When FrRb7O3 (P3m1) is calculated with r²SCAN+rVV10, the exfoliation energy is 12.0 meV/Å², the exfoliation energy is 66 meV/atom, the exfoliation energy from a better stacking is 12.6 meV/Å², the layer states at Fermi level is 0.47 per eV per atom and the layer step in vacuum level is 0.05 eV.
We ran r²SCAN+rVV10 on GdHIBr (P63mc) and found that its exfoliation energy is 14.3 meV/Å², its exfoliation energy is 48 meV/atom and its layer step in vacuum level is 0.18 eV.
When CuS2Br (P21/c) is calculated with r²SCAN+rVV10, the exfoliation energy is 15.6 meV/Å², the exfoliation energy is 69 meV/atom, the layer ionisation energy is 6.03 eV and the layer electron affinity is 4.90 eV.
We ran r²SCAN+rVV10 on indium(III) telluride (Cm) and found that its exfoliation energy is 17.1 meV/Å², its exfoliation energy is 55 meV/atom and its layer step in vacuum level is 0.23 eV.
When calcium hydride iodide (P4/nmm) is calculated with r²SCAN+rVV10, the exfoliation energy is 15.1 meV/Å², the exfoliation energy is 40 meV/atom and the layer ionisation energy is 6.81 eV.
We ran r²SCAN+rVV10 on AmIF (P4/nmm) and found that its exfoliation energy is 17.8 meV/Å², its exfoliation energy is 53 meV/atom and its layer ionisation energy is 3.92 eV.
We ran r²SCAN+rVV10 on CaCeBr6 (C2/m) and found that its exfoliation energy is 11.8 meV/Å², its exfoliation energy is 70 meV/atom, its layer ionisation energy is 7.54 eV, its layer electron affinity is 6.33 eV and its layer thickness between outermost nuclei is 3.85 Å.
When HfSnS4 (P2/m) is calculated with r²SCAN+rVV10, the exfoliation energy is 16.7 meV/Å², the exfoliation energy is 64 meV/atom and the layer ionisation energy is 6.92 eV.
We ran r²SCAN+rVV10 on Ge4P3 (R-3m) and found that its exfoliation energy is 79.2 meV/Å², its exfoliation energy is 132 meV/atom, its layer states at Fermi level is 0.31 per eV per atom, its layer work function is 5.13 eV and its layer thickness between outermost nuclei is 8.97 Å.
We ran r²SCAN+rVV10 on copper(II) fluorosulfate (P-1) and found that its exfoliation energy is 12.2 meV/Å², its exfoliation energy is 23 meV/atom, its layer ionisation energy is 7.39 eV and its layer electron affinity is 6.08 eV.
When PdGe2Te4 (R-3m) is calculated with r²SCAN+rVV10, the exfoliation energy is 21.3 meV/Å², the exfoliation energy is 43 meV/atom, the layer states at Fermi level is 0.49 per eV per atom, the layer work function is 4.53 eV and the layer thickness between outermost nuclei is 9.88 Å.
When Y4PS (C2/m) is calculated with r²SCAN+rVV10, the exfoliation energy is 130.9 meV/Å², the exfoliation energy is 558 meV/atom, the layer states at Fermi level is 0.70 per eV per atom, the layer work function is 3.42 eV and the layer thickness between outermost nuclei is 3.13 Å.
We ran r²SCAN+rVV10 on C5H5AgN2O2 (P2_1/c) and found that its exfoliation energy is 20.9 meV/Å², its exfoliation energy is 30 meV/atom, its layer ionisation energy is 4.78 eV and its layer electron affinity is 1.04 eV.
We ran r²SCAN+rVV10 on NiC6N2H4Br2 (Pmc21) and found that its exfoliation energy is 20.2 meV/Å², its exfoliation energy is 39 meV/atom, its layer ionisation energy is 4.83 eV and its layer electron affinity is 3.53 eV.
When niobium disulfide (R3m) is calculated with r²SCAN+rVV10, the exfoliation energy is 22.1 meV/Å², the exfoliation energy is 71 meV/atom, the layer ionisation energy is 6.33 eV and the layer electron affinity is 6.05 eV.
When InBrF (C2/m) is calculated with r²SCAN+rVV10, the exfoliation energy is 9.1 meV/Å², the exfoliation energy is 30 meV/atom, the layer ionisation energy is 7.18 eV and the layer electron affinity is 4.16 eV.
We ran r²SCAN+rVV10 on AlSe (R3m) and found that its exfoliation energy is 14.3 meV/Å², its exfoliation energy is 44 meV/atom, its layer ionisation energy is 6.07 eV and its layer electron affinity is 3.78 eV.
We ran r²SCAN+rVV10 on HfTeSe4 (P2/m) and found that its exfoliation energy is 17.8 meV/Å², its exfoliation energy is 77 meV/atom, its layer ionisation energy is 5.80 eV and its layer electron affinity is 4.57 eV.
We ran r²SCAN+rVV10 on Nb2VSe6 (P-1) and found that its exfoliation energy is 20.8 meV/Å², its exfoliation energy is 74 meV/atom, its exfoliation energy from a better stacking is 22.8 meV/Å² and its layer ionisation energy is 5.36 eV.
We ran r²SCAN+rVV10 on vanadium diselenide (P-3m1) and found that its exfoliation energy is 22.7 meV/Å², its exfoliation energy is 76 meV/atom, its layer states at Fermi level is 0.37 per eV per atom, its layer work function is 5.32 eV and its layer net moment is 1.06 μB per formula unit.
When BaOs2F12 (P-1) is calculated with r²SCAN+rVV10, the exfoliation energy is 17.1 meV/Å², the exfoliation energy is 27 meV/atom, the layer ionisation energy is 8.69 eV and the layer electron affinity is 6.48 eV.
When PtS2 (R-3m) is calculated with r²SCAN+rVV10, the exfoliation energy is 11.5 meV/Å², the exfoliation energy is 41 meV/atom and the exfoliation energy from a better stacking is 21.4 meV/Å².
We ran r²SCAN+rVV10 on AsTeBr (P3m1) and found that its exfoliation energy is 21.9 meV/Å², its exfoliation energy is 98 meV/atom, its layer step in vacuum level is 1.28 eV and its layer thickness between outermost nuclei is 3.31 Å.
We ran r²SCAN+rVV10 on ScSe2 (P-1) and found that its exfoliation energy is 22.4 meV/Å², its exfoliation energy is 102 meV/atom, its layer ionisation energy is 6.37 eV and its layer electron affinity is 4.44 eV.
We ran r²SCAN+rVV10 on Pm2GeCl2 (R-3m) (remark: 4f levels left out) and found that its exfoliation energy is 12.7 meV/Å², its exfoliation energy is 38 meV/atom, its exfoliation energy from a better stacking is 14.2 meV/Å² and its layer ionisation energy is 4.61 eV.
We ran r²SCAN+rVV10 on NiSe2Cl (C2/m) and found that its exfoliation energy is 26.6 meV/Å², its exfoliation energy is 88 meV/atom, its layer ionisation energy is 6.53 eV and its layer electron affinity is 6.25 eV.
We ran r²SCAN+rVV10 on Pt2IrTe6 (P-31m) and found that its exfoliation energy is 39.0 meV/Å², its exfoliation energy is 182 meV/atom, its layer states at Fermi level is 0.37 per eV per atom, its layer work function is 5.10 eV and its layer thickness between outermost nuclei is 2.89 Å.
We ran r²SCAN+rVV10 on GST124 (R-3m) and found that its exfoliation energy is 19.9 meV/Å², its exfoliation energy is 45 meV/atom and its layer ionisation energy is 4.99 eV.
We ran r²SCAN+rVV10 on CrVTe4 (C2/m) and found that its exfoliation energy is 25.7 meV/Å², its exfoliation energy is 106 meV/atom, its layer states at Fermi level is 0.41 per eV per atom, its layer work function is 5.24 eV and its layer net moment is 3.72 μB per formula unit.
When LuHCl (R-3m) is calculated with r²SCAN+rVV10, the exfoliation energy is 15.2 meV/Å², the exfoliation energy is 29 meV/atom, the layer states at Fermi level is 0.15 per eV per atom, the layer band overlap is 0.57 eV and the layer work function is 3.08 eV.
We ran r²SCAN+rVV10 on GaSe2 (P-1) and found that its exfoliation energy is 17.3 meV/Å², its exfoliation energy is 87 meV/atom, its layer ionisation energy is 4.92 eV, its layer electron affinity is 3.82 eV and its layer thickness between outermost nuclei is 2.98 Å.
We ran r²SCAN+rVV10 on LaPtCl (R-3m) and found that its exfoliation energy is 15.0 meV/Å², its exfoliation energy is 40 meV/atom and its layer ionisation energy is 5.31 eV.